| Crystal | Space group | Functional | Result |
|---|---|---|---|
| Ga₂Pt₂SrY | P3̄m1, no. 164 | DFT-PBEsol | bulk elastic modulus 82 GPa |
| BiInS₅Sr₂ | Cmc2₁, no. 36 | DFT-PBEsol | m_e* 0.27 m_e |